Simulation summary

MoPt4 in C2/m, no. 12, substitutional Zn on the Pt site, 1 in every 24 substituted by r2SCAN+rVV10 => ΔE_sub -0.67 eV
ordered Ge0.5Si0.5O2 in I4_1md, no. 109, neutral antisite Si on the Ge sublattice, vs. pure elements, 48 atoms/cell by r2SCAN+rVV10 => ΔE_f -3.14 eV
Zr2FeSi2(100) in P4/mbm, no. 127, 6.1 Å thick by PBEsol+DMFT => computed band gap E_g 0.00 eV
Ga5NP4 in I-4, no. 82 by LDA (remark: doubtful: it includes the strain energy of another functional's geometry) => E_f -0.38 eV/atom
MgVO3 in Cmcm, Al substituting for V, 1 in 8 by r²SCAN => net μ_spin per cell 6 Bohr magnetons, highest spin moment of any atom 0.760 Bohr magnetons
Sc2Te3 in Fddd, (100) surface, 6.1 Å film by HSE06 => average nearest-neighbor distance ⟨d_NN⟩ 2.783 Å, separation of the film's two opposite outermost atomic planes 5.255 Å, minimum interatomic distance 2.688 Å
ordered Pd4Te0.5S0.5 in P-4, no. 81 by PBEsol => computed band gap E_g 0.00 eV
PtCu3 in Pm-3m, no. 221, substitutional W on the Pt site, 1 in every 8 substituted by PET-OMat-S (machine-learned potential) => ΔE_sub 2.65 eV